First-principles data

At the PBE level, ordered Rb0.75Na0.25H in Pm-3m (remark: doubtful: the cell and its end members may not have kept one structure) shows a ΔH_mix relative to NaH (Fm-3m) and RbH (Fm-3m) of 63.48 meV per atom.